Computed values

H-covered Si(001)-2×1 with unrebonded SB steps, reaction SiHCl(g) + H* → SiH2Cl* (insertion in a surface bond) at a surface Si atom at a step's edge, surface cell area 4.73 nm²
functional: ωB97M-V//r²SCAN+rVV10
remark: not checked against measurements
adsorption energy of the reactant before it reacts (negative values mean binding): -0.63 eV
reaction energy from separated reactants to product: -2.17 eV

amorphous SiO2 with 4.1 OH per nm², etch step (*O)SiF3 + HF(g) → *OH + SiF4(g) (HF breaking the last Si-O back bond, with a neighbouring group of the surface as the proton's relay; once the site has reacted with 1 HF), at a site where one Si atom starts bonded to F at 1.56, F at 1.57, F at 1.57, O at 1.59 Å, 1.45 nm² cell
functional: ωB97M-V//r²SCAN+rVV10
remark: not checked against measurements; one patch of a glass that a learned potential made; one site of one small amorphous model; the surface is metastable, as it has a lower form
ΔE_ads before reaction (negative if bound): -0.68 eV
energy of the separated products relative to the separated reactants: 0.03 eV
lowest reaction energy found among the sites, separated reactants to separated products: -0.12 eV
reaction energy with products still adsorbed, relative to the separated reactants: -0.30 eV

clean Si(001)-2×1, reaction Si3H8(g) → SiH(SiH3)2* + H* (dissociative adsorption; SiH(SiH3)2 goes to the Ge atom and H to the Si atom) at the two atoms of one dimer (bare Si and bare Ge), 2.36 nm² cell
functional: HSE06-D3(BJ)//r²SCAN+rVV10
remark: not checked against measurements
adsorption energy of the reactant before it reacts (negative values mean binding): -1.09 eV
reaction energy from separated reactants to product: -2.78 eV